DFT (PBEsol) predicts that a substitutional titanium impurity at the chromium site in CrRh₃ (#221) (1 in 8) has a density of states within about 0.4 eV of the Fermi level of 0.978 states/eV per atom, a spin polarisation near the Fermi level of 30.60 %, a net spin moment of the cell of 7.785 μB and a largest spin moment on one atom of 1.782 μB.

DFT (PBEsol) gives Mg3Ga (R-3m) a density of states within about 0.4 eV of the Fermi level of 0.374 states/eV per atom.

HSEsol gives a neutral boron interstitial in Au₄Ba₃Mg₄ (#71) (33-atom cell) a density of states within about 0.4 eV of the Fermi level of 0.477 states/eV per atom.

r2SCAN meta-GGA gives ordered W₀.₂₅Mo₀.₇₅ (#123) a density of states within about 0.4 eV of the Fermi level of 0.568 states/eV per atom.

DFT-LDA gives HfSnTe₄ (#156) a density of states within about 0.4 eV of the Fermi level of 0.393 states/eV per atom.

optB86b-vdW predicts that a substitutional phosphorus impurity at the nitrogen site (site 1 of 3) in Hf₄N₅Sc (#12) (1 in 15) has a density of states within about 0.4 eV of the Fermi level of 0.284 states/eV per atom.

r2SCAN meta-GGA predicts that FeMgPd₆ (#123) has a density of states within about 0.4 eV of the Fermi level of 0.740 states/eV per atom, a spin polarisation near the Fermi level of -21.73 % and a largest spin moment on one atom of 3.542 μB.

HSE12s predicts that ordered Hf₀.₂Zr₀.₈Se₁.₄Te₀.₆ (#156) has a density of states within about 0.4 eV of the Fermi level of 0.142 states/eV per atom.

rev-vdW-DF2 predicts that neutral interstitial carbon in C₂HfTa₂ (#71) (35-atom cell) has a density of states within about 0.4 eV of the Fermi level of 0.328 states/eV per atom.

r²SCAN+D3(BJ) predicts that a substitutional antimony impurity at the selenium site in 2H-niobium diselenide (1 in 36) (remark: doubtful: the cells may differ in a second way, such as a distortion that only some of them made, so their differences needn't come from the stated change) has a density of states within about 0.4 eV of the Fermi level of 0.661 states/eV per atom.

LDA (VWN) predicts that FeRu₅Sc₆ (#12) has a density of states within about 0.4 eV of the Fermi level of 0.953 states/eV per atom, a spin polarisation near the Fermi level of -32.32 % and a largest spin moment on one atom of 2.084 μB.

r²SCAN-L gives ordered Hf₀.₅Zr₀.₅Zn₂ (#216) a density of states within about 0.4 eV of the Fermi level of 0.956 states/eV per atom.

DFT (PBEsol) predicts that IrLi₈O₆ (#148) has a density of states within about 0.4 eV of the Fermi level of 0.336 states/eV per atom, a spin polarisation near the Fermi level of -41.37 % and a largest spin moment on one atom of 0.510 μB.

r2SCAN meta-GGA gives CsUHfTe5 (Pmma) a density of states within about 0.4 eV of the Fermi level of 0.495 states/eV per atom, a spin polarisation near the Fermi level of 51.87 % and a largest spin moment on one atom of 2.293 μB.

PBEsol+SOC predicts that americium oxychloride (#129) (remark: doubtful) has a density of states within about 0.4 eV of the Fermi level of 1.037 states/eV per atom.

DFT (PBEsol) predicts that a neutral tungsten vacancy (site 1 of 2) in ordered Ta₀.₅Nb₀.₅WSe₄ (#156) (36-atom cell) has a density of states within about 0.4 eV of the Fermi level of 0.617 states/eV per atom.

r2SCAN meta-GGA predicts that fluorite-type PtSn₂ has a density of states within about 0.4 eV of the Fermi level of 0.328 states/eV per atom.

r²SCAN+SOC gives AgCu₅ (#123) a density of states within about 0.4 eV of the Fermi level of 0.293 states/eV per atom.

HSE06 hybrid DFT predicts that Zr substituting for Sc in Mg6LaSc (P4/mmm) (1 in 4) has a density of states within about 0.4 eV of the Fermi level of 0.437 states/eV per atom.

rev-vdW-DF2 predicts that SeTa₂ (#129) has a density of states within about 0.4 eV of the Fermi level of 0.596 states/eV per atom.

WC gives Zn substituting for Al in CaMgPt2Al2 (P-3m1) (1 in 12) (remark: doubtful) a density of states within about 0.4 eV of the Fermi level of 0.386 states/eV per atom.

r2SCAN meta-GGA gives a substitutional bromine impurity at the tellurium site in AlTe₂Zr₆ (#157) (1 in 6) a density of states within about 0.4 eV of the Fermi level of 0.744 states/eV per atom.

HSE06 hybrid DFT gives a substitutional cadmium impurity at the aluminum site in B2 AlPd (1 in 16) a density of states within about 0.4 eV of the Fermi level of 0.274 states/eV per atom.

DFT (PBEsol) predicts that Pt5NiGe3 (Cm) has a density of states within about 0.4 eV of the Fermi level of 0.271 states/eV per atom.